{"compound": "Cs4HgSb2", "space_group": "R-3m", "method": "r2SCAN+rVV10", "Pugh's ductility index (B/G)": 2.71, "P-wave velocity VP [km/s]": 2.03, "transverse wave speed cT [km/s]": 1.01, "mean sound speed [km/s]": 1.13, "θD [K]": 89, "minimum phonon thermal conductivity [W/m·K]": 0.16}